Computed values

* Bi2Sn3P6 (space group R3m), on the lattice of Bi2Sn3As6: r2SCAN near-Fermi-level density of states (DOS, window half-width ≈ 0.4 eV) 0.223 states/eV per atom
* ZrAl2 (space group P6/mmm): r2SCAN near-Fermi-level density of states (DOS, window half-width ≈ 0.4 eV) 0.411 states/eV per atom, maximum zone-centre phonon frequency ω_max of the modelled cell 417.6 cm⁻¹
* Ti2Mo2S5Se3 (space group P3m1), +2.25% shear strain between [11-20] and [1-100]: HSE06+D3(BJ) near-Fermi-level density of states (DOS, window half-width ≈ 0.4 eV) 0.110 states/eV per atom, energy relative to the unstrained structure 1.992 meV atom⁻¹, tangential stress 1.576 GPa
* Be2SnPbSb4 (space group I-4): vdW-DF3-opt1 near-Fermi-level density of states (DOS, window half-width ≈ 0.4 eV) 0.130 states/eV per atom, mixing energy relative to BeSnSb2 and BePbSb2 in the I-42d structure 1.028 meV atom⁻¹
* MoCuAl (space group P4/nmm): r2SCAN+SOC near-Fermi-level density of states (DOS, window half-width ≈ 0.4 eV) 0.381 states/eV per atom
* Ti3AsN2 (space group P63/mmc), on the lattice of Ti3AuN2: LDA (remark: doubtful: the average over energy may be far from the value at the Fermi level itself, and can even change the other way) near-Fermi-level density of states (DOS, window half-width ≈ 0.4 eV) 0.636 states/eV per atom
* LaIn2Al2 (space group I4/mmm): HSE12s near-Fermi-level density of states (DOS, window half-width ≈ 0.4 eV) 0.426 states/eV per atom, maximum zone-centre phonon frequency ω_max of the modelled cell 255.6 cm⁻¹
* NbVMn2 (space group Cmmm): r2SCAN near-Fermi-level density of states (DOS, window half-width ≈ 0.4 eV) 0.400 states/eV per atom